the second intermediate in the aqueous cleavage of the Ge-O bond of GeF3-OSi(OH)3 (a cluster model of a silicate of Ge) by H2O2 (keeping its O-O bond) (3 further explicit waters, etchant at 1 mol/L, associative path; at this point: adduct) was studied in ωB97M-V/SMD//B3LYP-D4, where its Ge(central)–O(leaving) Wiberg index equals 0.63, its IAO charge on the central Ge atom equals 1.83 e and its net atomic charge of the leaving O from IAO population analysis equals -1.00 e.